DFT results

When a stack of MoS2, MoS2 and WS2 (bottom to top) in AbA CaC BcB stacking (stacking listed bottom to top, anions in uppercase, layers strained to a common in-plane lattice constant) is calculated with r²SCAN+rVV10 (remark: not checked against measurements), the proportion of the conduction-band-edge state localised in layer 2 from the bottom is 100 % and the proportion of the conduction-band-edge state localised in layer 3 from the bottom is 0.00 %.
When monolayer WSe2 sandwiched between two MoSe2 monolayers in AbA BcB AbA registry (stacking listed bottom to top, anions in uppercase, layers strained to a common in-plane lattice constant) is calculated with HSE06 on r²SCAN+rVV10 geometries (remark: not checked against measurements), the proportion of the conduction-band-edge state localised in layer 2 from the bottom is 0.00 % and the proportion of the conduction-band-edge state localised in layer 3 from the bottom is 50 %.